Computed values

Ca2(O2)F2 in C2/m | r2SCAN+rVV10 | theoretical density 3.22 g cm⁻³ | formation energy with respect to competing phases 7 meV atom⁻¹ | cohesive energy Ec 5.23 eV atom⁻¹
AlB6Mg3O in R3m, (01-18) surface plane | DFT (r2SCAN) | surface energy 1.96 J/m²